DFT results

When interstitial C solute at the asymmetric 52.2° Σ75 (3 4̄ 0)/(2 1̄1 10) boundary in fcc Cu (site ranked 50 of 70 from the most stable by a learned potential, 1.04 solute atoms per nm²) is calculated with r²SCAN (remark: not checked against measurements), the segregation energy from its most stable site in bulk Cu (negative if bound) is -0.30 eV.